Compound & System & Functional & Result \\
\hline
isolated neutral C–Sr atom pair & energetically most favorable electronic state identified & scalar-relativistic r2SCAN & highest occupied orbital energy (0.4 Å apart) -3.63 eV; highest occupied orbital energy (0.45 Å apart) -3.44 eV; highest occupied orbital energy (0.5 Å apart) -3.57 eV; highest occupied orbital energy (0.6 Å apart) -4.49 eV; highest occupied orbital energy (0.7 Å apart) -5.51 eV; highest occupied orbital energy (0.8 Å apart) -5.23 eV \\
an isolated pair of neutral Sb and Te atoms & lowest electronic state found & scalar-relativistic r2SCAN & highest occupied orbital energy (2.4 Å apart) -4.49 eV \\
an isolated pair of neutral Fe and Rh atoms & lowest electronic state found & scalar-relativistic r2SCAN & highest occupied orbital energy (0.6 Å apart) -3.67 eV; highest occupied orbital energy (0.7 Å apart) -4.31 eV; highest occupied orbital energy (0.8 Å apart) -4.41 eV; highest occupied orbital energy (0.9 Å apart) -4.47 eV; highest occupied orbital energy (1 Å apart) -3.55 eV; highest occupied orbital energy (1.1 Å apart) -3.69 eV \\
isolated neutral Cl–Sn atom pair & energetically most favorable electronic state identified & scalar-relativistic r2SCAN & highest occupied orbital energy (1.2 Å apart) -2.91 eV; highest occupied orbital energy (1.3 Å apart) -2.94 eV; highest occupied orbital energy (1.4 Å apart) -2.99 eV; highest occupied orbital energy (1.5 Å apart) -3.06 eV; highest occupied orbital energy (1.6 Å apart) -3.16 eV; highest occupied orbital energy (1.8 Å apart) -3.43 eV \\
isolated neutral Mn–Bi atom pair & energetically most favorable electronic state identified & scalar-relativistic r2SCAN & highest occupied orbital energy (0.35 Å apart) -2.85 eV; highest occupied orbital energy (0.4 Å apart) -3.33 eV; highest occupied orbital energy (0.45 Å apart) -3.91 eV; highest occupied orbital energy (0.5 Å apart) -4.54 eV; highest occupied orbital energy (0.6 Å apart) -4.34 eV; highest occupied orbital energy (0.7 Å apart) -3.73 eV \\
isolated neutral Li–Hf atom pair & energetically most favorable electronic state identified & scalar-relativistic r2SCAN & highest occupied orbital energy (0.4 Å apart) -4.91 eV; highest occupied orbital energy (0.45 Å apart) -4.67 eV; highest occupied orbital energy (0.5 Å apart) -4.53 eV; highest occupied orbital energy (0.6 Å apart) -4.28 eV; highest occupied orbital energy (0.7 Å apart) -4.11 eV; highest occupied orbital energy (0.8 Å apart) -4.02 eV \\
isolated neutral Si–Ar atom pair & energetically most favorable electronic state identified & scalar-relativistic r2SCAN & highest occupied orbital energy (0.45 Å apart) -6.42 eV; highest occupied orbital energy (0.5 Å apart) -6.23 eV; highest occupied orbital energy (0.6 Å apart) -5.12 eV; highest occupied orbital energy (0.7 Å apart) -3.41 eV; highest occupied orbital energy (0.8 Å apart) -2.22 eV; highest occupied orbital energy (0.9 Å apart) -3.14 eV \\
isolated neutral Fe–Xe atom pair & energetically most favorable electronic state identified & scalar-relativistic r2SCAN & highest occupied orbital energy (0.7 Å apart) -5.50 eV; highest occupied orbital energy (0.8 Å apart) -4.94 eV; highest occupied orbital energy (0.9 Å apart) -5.27 eV; highest occupied orbital energy (1 Å apart) -6.10 eV; highest occupied orbital energy (1.1 Å apart) -5.41 eV; highest occupied orbital energy (1.2 Å apart) -5.12 eV \\
isolated neutral V–Fe atom pair & energetically most favorable electronic state identified & scalar-relativistic r2SCAN & highest occupied orbital energy (1.1 Å apart) -3.03 eV; highest occupied orbital energy (1.2 Å apart) -2.89 eV; highest occupied orbital energy (1.3 Å apart) -2.77 eV; highest occupied orbital energy (1.4 Å apart) -2.61 eV; highest occupied orbital energy (1.5 Å apart) -2.78 eV; highest occupied orbital energy (1.6 Å apart) -2.73 eV \\
an isolated pair of neutral F and Ca atoms & lowest electronic state found & scalar-relativistic r2SCAN & highest occupied orbital energy (1.5 Å apart) -3.06 eV; highest occupied orbital energy (1.6 Å apart) -3.21 eV \\
isolated neutral Kr–Ru atom pair & energetically most favorable electronic state identified & scalar-relativistic r2SCAN & highest occupied orbital energy (2.4 Å apart) -3.98 eV; highest occupied orbital energy (2.6 Å apart) -4.21 eV; highest occupied orbital energy (2.8 Å apart) -4.21 eV; highest occupied orbital energy (3 Å apart) -4.20 eV; highest occupied orbital energy (3.25 Å apart) -4.22 eV \\
free pair of neutral silicon atoms & energetically most favorable electronic state identified & scalar-relativistic r2SCAN & highest occupied orbital energy (0.9 Å apart) -7.22 eV; highest occupied orbital energy (1 Å apart) -7.24 eV; highest occupied orbital energy (1.1 Å apart) -7.31 eV; highest occupied orbital energy (1.2 Å apart) -7.43 eV; highest occupied orbital energy (1.3 Å apart) -7.05 eV; highest occupied orbital energy (1.4 Å apart) -6.70 eV \\
isolated neutral Kr–In atom pair & energetically most favorable electronic state identified & scalar-relativistic r2SCAN & highest occupied orbital energy (0.7 Å apart) -2.79 eV; highest occupied orbital energy (0.8 Å apart) -2.60 eV; highest occupied orbital energy (0.9 Å apart) -2.51 eV; highest occupied orbital energy (1 Å apart) -2.54 eV; highest occupied orbital energy (1.1 Å apart) -2.60 eV; highest occupied orbital energy (1.2 Å apart) -2.63 eV \\
isolated neutral F–Pt atom pair & energetically most favorable electronic state identified & scalar-relativistic r2SCAN & highest occupied orbital energy (0.25 Å apart) -4.19 eV; highest occupied orbital energy (0.3 Å apart) -6.47 eV; highest occupied orbital energy (0.35 Å apart) -6.24 eV; highest occupied orbital energy (0.4 Å apart) -6.07 eV; highest occupied orbital energy (0.45 Å apart) -5.91 eV; highest occupied orbital energy (0.5 Å apart) -5.59 eV \\
isolated neutral Ca–Cu atom pair & energetically most favorable electronic state identified & scalar-relativistic r2SCAN & highest occupied orbital energy (0.2 Å apart) -4.34 eV; highest occupied orbital energy (0.25 Å apart) -4.52 eV; highest occupied orbital energy (0.3 Å apart) -4.57 eV; highest occupied orbital energy (0.35 Å apart) -4.90 eV; highest occupied orbital energy (0.4 Å apart) -5.03 eV; highest occupied orbital energy (0.45 Å apart) -3.87 eV \\
isolated neutral Mg–Cd atom pair & energetically most favorable electronic state identified & scalar-relativistic r2SCAN & highest occupied orbital energy (0.2 Å apart) -7.44 eV; highest occupied orbital energy (0.25 Å apart) -7.47 eV; highest occupied orbital energy (0.3 Å apart) -7.38 eV; highest occupied orbital energy (0.35 Å apart) -6.74 eV; highest occupied orbital energy (0.4 Å apart) -5.63 eV; highest occupied orbital energy (0.45 Å apart) -5.91 eV \\
isolated neutral B–Ni atom pair & energetically most favorable electronic state identified & scalar-relativistic r2SCAN & highest occupied orbital energy (1.4 Å apart) -4.77 eV \\
isolated neutral Ni–Ga atom pair & energetically most favorable electronic state identified & scalar-relativistic r2SCAN & highest occupied orbital energy (2 Å apart) -4.58 eV \\
an isolated pair of neutral N and Rh atoms & lowest electronic state found & scalar-relativistic r2SCAN & highest occupied orbital energy (0.45 Å apart) -4.28 eV; highest occupied orbital energy (0.5 Å apart) -3.90 eV; highest occupied orbital energy (0.6 Å apart) -3.28 eV; highest occupied orbital energy (0.7 Å apart) -3.72 eV; highest occupied orbital energy (0.8 Å apart) -3.82 eV; highest occupied orbital energy (0.9 Å apart) -3.98 eV \\
an isolated pair of neutral Br and Y atoms & lowest electronic state found & scalar-relativistic r2SCAN & highest occupied orbital energy (2.2 Å apart) -3.92 eV \\
isolated neutral Ni–As atom pair & energetically most favorable electronic state identified & scalar-relativistic r2SCAN & highest occupied orbital energy (0.6 Å apart) -4.75 eV; highest occupied orbital energy (0.7 Å apart) -6.27 eV; highest occupied orbital energy (0.8 Å apart) -6.60 eV; highest occupied orbital energy (0.9 Å apart) -5.19 eV; highest occupied orbital energy (1 Å apart) -4.99 eV; highest occupied orbital energy (1.1 Å apart) -5.43 eV \\
isolated neutral C–Mo atom pair & energetically most favorable electronic state identified & scalar-relativistic r2SCAN & highest occupied orbital energy (0.9 Å apart) -3.16 eV; highest occupied orbital energy (1 Å apart) -3.57 eV; highest occupied orbital energy (1.1 Å apart) -3.43 eV; highest occupied orbital energy (1.2 Å apart) -3.48 eV; highest occupied orbital energy (1.3 Å apart) -3.64 eV; highest occupied orbital energy (1.4 Å apart) -3.85 eV \\
an isolated pair of neutral Xe and Cs atoms & lowest electronic state found & scalar-relativistic r2SCAN & highest occupied orbital energy (1.4 Å apart) -2.72 eV; highest occupied orbital energy (1.5 Å apart) -2.73 eV; highest occupied orbital energy (1.6 Å apart) -2.77 eV; highest occupied orbital energy (1.8 Å apart) -2.91 eV; highest occupied orbital energy (2 Å apart) -2.51 eV; highest occupied orbital energy (2.2 Å apart) -2.31 eV \\
isolated neutral Mg–Se atom pair & energetically most favorable electronic state identified & scalar-relativistic r2SCAN & highest occupied orbital energy (0.5 Å apart) -4.91 eV; highest occupied orbital energy (0.6 Å apart) -5.67 eV; highest occupied orbital energy (0.7 Å apart) -5.76 eV; highest occupied orbital energy (0.8 Å apart) -5.83 eV; highest occupied orbital energy (0.9 Å apart) -5.82 eV; highest occupied orbital energy (1 Å apart) -5.78 eV \\
isolated neutral V–Pb atom pair & energetically most favorable electronic state identified & scalar-relativistic r2SCAN & highest occupied orbital energy (0.3 Å apart) -2.08 eV; highest occupied orbital energy (0.35 Å apart) -2.13 eV; highest occupied orbital energy (0.4 Å apart) -4.04 eV; highest occupied orbital energy (0.45 Å apart) -4.31 eV; highest occupied orbital energy (0.5 Å apart) -4.40 eV; highest occupied orbital energy (0.6 Å apart) -3.93 eV \\